{"compound": "Rh(CH2CHCH) adsorbed on Rh(111)", "method": "rev-vdW-DF2", "shortest rhodium-rhodium bond from adsorbate to surface [angstrom]": 2.49, "minimum adsorbate–surface C–Rh distance [angstrom]": 2.05, "adsorbate Rh–C bond length [angstrom]": 1.97, "max. C-H bond length (adsorbate) [angstrom]": 1.11, "max. C-C bond length (adsorbate) [angstrom]": 1.46}